Calculated properties

HgLiO (space group C2/m); r2SCAN+rVV10; V/N 14.2 Å^3/atom